CaPd3Al2 (P6/mmm) by r2SCAN => mean Ca Bader volume 14.3 Å3, mean Pd Bader volume 25.1 Å3, mean Al Bader volume 8.4 Å3
CaIr₂O₆ (P-31m, No. 162) by r2SCAN => mean Ca Bader volume 12.3 Å3, mean Ir Bader volume 11.6 Å3, mean O Bader volume 13.4 Å3
KAgMnBr₆ (P312, No. 149) by r2SCAN+U+rVV10 => mean K Bader volume 22.0 Å3, mean Ag Bader volume 16.6 Å3, mean Mn Bader volume 11.6 Å3, mean Br Bader volume 38.3 Å3
Ba₂AgGeSi₂ (Fmmm, No. 69) by r2SCAN => mean Ba Bader volume 28.2 Å3, mean Ag Bader volume 26.4 Å3, mean Ge Bader volume 28.5 Å3, mean Si Bader volume 25.9 Å3
In₂SnS₄ (Pnma, No. 62) by r2SCAN => mean In Bader volume 16.4 Å3, mean Sn Bader volume 23.4 Å3, mean S Bader volume 26.7 Å3
Sb₂O(SO₄)₂ (P4₁2₁2, No. 92) by r2SCAN => mean Sb Bader volume 19.1 Å3, mean S Bader volume 3.5 Å3, mean O Bader volume 15.7 Å3
TlLaSiS₄ (P2₁, No. 4) by r2SCAN+rVV10 => mean Tl Bader volume 30.5 Å3, mean La Bader volume 20.9 Å3, mean Si Bader volume 5.4 Å3, mean S Bader volume 30.2 Å3
Y2Ir4ZnGa3 (P-4m2) by r2SCAN => mean Y Bader volume 15.2 Å3, mean Ir Bader volume 23.8 Å3, mean Zn Bader volume 13.2 Å3, mean Ga Bader volume 13.1 Å3
TiNiCu (I4mm, No. 107) by r2SCAN => mean Ti Bader volume 9.6 Å3, mean Ni Bader volume 14.4 Å3, mean Cu Bader volume 13.9 Å3
Hf₂ZrIn (I4/mmm, No. 139) by r2SCAN => mean Hf Bader volume 21.1 Å3, mean Zr Bader volume 18.9 Å3, mean In Bader volume 27.0 Å3
Sr2ZnRhO6 (Fm-3m) by r2SCAN => mean Sr Bader volume 16.0 Å3, mean Zn Bader volume 7.8 Å3, mean Rh Bader volume 9.2 Å3, mean O Bader volume 12.3 Å3
Ba5Ag2Sn (I4/mcm) by r2SCAN => mean Ba Bader volume 36.1 Å3, mean Ag Bader volume 41.7 Å3, mean Sn Bader volume 63.1 Å3